Isopropoxodimethylaluminium adsorbed on a full inhibitor layer of acetic acid (bound by AcOH + OH* → C2H3O2* + H2O; 3.4 per nm²) on amorphous SiO2 with 4.1 OH per nm² (1.45 nm² cell) was studied in transition-state theory on HSE06-D3(BJ)//r²SCAN+rVV10 (remark: not checked against measurements; one patch of a glass that a learned potential made; the slab has a lower form; with estimated vibrations), where its Arrhenius activation energy of molecular desorption (250 °C) equals 1.36 eV, its log10 of the rate constant of molecular desorption in s⁻¹ (150 °C) equals 4.5, its log10 of the rate constant of molecular desorption in s⁻¹ (250 °C) equals 7.6 and its log10 of the rate constant of molecular desorption in s⁻¹ (350 °C) equals 9.7. The P_O defect in ZnInGaO4 (IGZO) (space group R3m, #160) (on the 3a site with 3 Ga neighbours at a mean 1.91 Å) was studied in r²SCAN with HSE06 band edges (remark: a lower state may be missing; a further charge may be stable; a charge may not be stable; this method missed its lab check), where its lowest stable charge equals -1 e.